bare NiAl(110), reaction BuSH → SH* + C4H9* (BuSH = butanethiol), 0.92 nm² cell | r²SCAN+rVV10 | C–S separation at the saddle point for the bond that breaks: 2.66 angstrom | lower bound on the imaginary frequency along the reaction coordinate at the transition state: 131 cm-1